First-principles data

| compound | symmetry | experimental value | functional | longitudinal acoustic velocity (polycrystalline average) [km s⁻¹] | S-wave velocity of the polycrystalline material [km s⁻¹] | Debye temperature derived from elastic moduli [K] |
|---|---|---|---|---|---|---|
| Co | Fm-3m | Debye temperature 410 K (cubic); Co (P63/mmc): transverse speed of sound 3.04 km/s; Co (hcp, P63/mmc): longitudinal speed of sound 5798 m/s (polycrystal) | MACE-MPA-0 (machine-learned potential) | 6.215 | 3.428 | 513.0 |
| rock-salt ZnTe | - | ZnTe (F-43m): longitudinal speed of sound 3.8 km/s (298 K); ZnTe (zincblende, F-43m): Debye temperature 223 K (from elastic constants, low-temperature limit) | PET-OMat-S (machine-learned potential) | 3.743 | 2.026 | 232.8 |